Calculated properties

## bare Mo(110), reaction SiH3(NiPr2) → SiH2(NiPr2)* + H* (SiH3(NiPr2) = (diisopropylamino)silane), 1.12 nm² cell
rev-vdW-DF2//r²SCAN+rVV10 results
remark: not checked against measurements
reaction energy to the adsorbed products, relative to the separated reactants: -3.33 eV

## reaction Ru(dmbd)(CO)2* → Ru(CO)2* + dmbd* on Ru(0001), dmbd: 2,3-dimethylbutadiene
RPBE//rev-vdW-DF2 results
remark: this method puts whole depositions too far uphill
Δ$_{r}$E for separately adsorbed species: 0.40 eV

## Cl-covered Si(001)-2×1, strained by −1.5% in its plane, reaction C (second layer) + Si (top layer) → C (top layer) + Si (second layer) (direct exchange between the top two layers; the two bonded atoms swap places directly, with no adatom or vacancy to help), 2.29 nm² cell
HSE06-D3(BJ)//r²SCAN+rVV10 results
remark: not checked against measurements
reaction energy: 1.40 eV

## amorphous SiO$_{2}$ with 4.1 OH/nm², reaction [C2F3O2]* + Mo(CO)6 → [C2F3O2]Mo(CO)5* + CO at a full inhibitor layer of CF3COOH (bound by CF3COOH + OH* → C2O2F3* + H2O; 3.4 per nm²), in-plane cell area 1.45 nm²
optB88-vdW//r²SCAN+rVV10 results
remark: not checked against measurements; one patch of a glass that a learned potential made; the slab has a lower form
reaction energy to the adsorbed products, relative to the separated reactants: 0.25 eV
reaction energy from the separated reactants to the separated products: 0.44 eV

## hydrogen-terminated silicon (111) with one Si-H bond per top-layer atom, etch step (*Si)3Si• + BCl3(g) → (*Si)3SiCl + BCl2(g) (the dangling bond taking Cl from BCl3), A$_{cell}$ = 1.15 nm²
HSE06-D3(BJ)//r²SCAN+rVV10 with a CCSD(T) cluster correction results
remark: not checked against measurements
reaction energy from separated reactants to separated products: 0.81 eV
E(adsorbed products) − E(separated reactants): 0.56 eV
energy required to desorb the volatile reaction product: 0.26 eV

## amorphous Si3N4 with 4.3 NH2 and 4.3 NH per nm², reaction [C5H7O2]* + Ru(tmm)(CO)3 → [C5H7O2]Ru(tmm)(CO)2* + CO (Ru(tmm)(CO)3 = tricarbonyl(trimethylenemethane)ruthenium) at a full inhibitor layer of acetylacetone (enol) (bound by Hacac + NH2* → C5H7O2* + NH3; 3.4 per nm²), 1.16 nm² cell
rev-vdW-DF2//r²SCAN+rVV10 results
remark: not checked against measurements; its edge-sharing tetrahedra may be unusually reactive; one patch of a glass that a learned potential made; the slab has a lower form
reaction energy to the adsorbed products, relative to the separated reactants: 0.69 eV
reaction energy from the separated reactants to the separated products: 0.81 eV

## Cu(111) surface reaction H* + AlI* → HI* + Al*
RPBE//rev-vdW-DF2 results
remark: this method puts whole depositions too far uphill
Δ$_{r}$E for separately adsorbed species: 2.14 eV

## dissociation of Al(CH$_{3}$CH(CH$_{2}$)CH$_{3}$)F* into Al(CH$_{3}$CH(CH$_{2}$)CH$_{3}$)* and F* on Al/Ni-terminated NiAl(110)
optB88-vdW//rev-vdW-DF2 results
remark: this method puts whole depositions too far uphill
Δ$_{r}$E for separately adsorbed species: 0.78 eV

## a-Al$_{3}$O$_{3}$N, reaction Al-O + H2O → Al-OH + H-O of one molecule with one Al-O bond, arithmetic mean across 3 typical bonds
r²SCAN on r²SCAN+rVV10 geometries results
remark: the same calculation in r2SCAN+rVV10 missed its lab check on reaction energies; a learned potential made the glass; the search is unsure in glasses with a metal; many such bonds gave no path; at some sites the attacked bond doesn't fully break; at some sites it includes a lasting rearrangement of the glass
ΔE$_{r}$ with respect to the isolated gas molecule and the empty glass host (exothermic if < 0): 1.03 eV

## reaction of a surface-bound acac ligand with one O adatom yielding surface-bound CH$_{3}$C(O)CC(CH$_{3}$)O and OH on the (111) face of Ir, acac: acetylacetonate
rev-vdW-DF2 results
remark: not checked against measurements
Δ$_{r}$E for separately adsorbed species: -0.13 eV

## the reaction Mo(N(CH3)2)3N* → Mo(N(CH3)2)3* + N* on Mo/N-terminated β-Mo2N(001)
r²SCAN+rVV10//rev-vdW-DF2 results
remark: this method puts whole depositions too far uphill
Δ$_{r}$E for separately adsorbed species: 0.06 eV

## HfO$_{2}$($\bar{1}$11) (monoclinic, fluorinated surface, 18.3 F/nm²), ligand transfer F* + GeCl4 → Cl* + GeFCl3, which hands Cl to a top Hf atom (originally bonded to 5 F and 3 O), 1.31 nm² slab cell
HSE06-D3(BJ)//r²SCAN+rVV10 results
remark: not checked against measurements; other bonds change too; the product has a lower form; the starting site has a lower form; the surface is metastable, as it has a lower form
reaction energy from the separated reactants to the separated products: 1.27 eV
energy of the desorbed gaseous product relative to its adsorbed state: 1.18 eV

## formation of AlH$_{2}$* and N(CH$_{3}$)$_{2}$* from AlH$_{2}$(N(CH$_{3}$)$_{2}$)* on the Al$_{3}$Ti(110) surface terminated by Al atoms
RPBE//rev-vdW-DF2 results
remark: this method puts whole depositions too far uphill
Δ$_{r}$E for separately adsorbed species: 0.27 eV

## RhO$_{2}$* → RhO* + O* on Rh(211)
RPBE//rev-vdW-DF2 results
remark: this method puts whole depositions too far uphill
Δ$_{r}$E for separately adsorbed species: -0.41 eV

## loss of one H atom from adsorbed SiHCH2CHCH2 to the surface, forming SiCH2CHCH2* and H*, on Si-terminated NiSi2(111)
RPBE//rev-vdW-DF2 results
remark: not checked against measurements
Δ$_{r}$E for separately adsorbed species: 0.13 eV

## AlH$_{3}$(N(CH$_{3}$)$_{3}$)* → AlH$_{2}$(N(CH$_{3}$)$_{3}$)* + H* on W(110)
r²SCAN+rVV10//rev-vdW-DF2 results
remark: this method puts whole depositions too far uphill
Δ$_{r}$E for separately adsorbed species: -0.17 eV

## CHOH(ads) → CH(ads) + OH(ads) on mixed-terminated (Al/Rh) RhAl(110)
r²SCAN+rVV10//rev-vdW-DF2 results
remark: not checked against measurements
Δ$_{r}$E for separately adsorbed species: -0.67 eV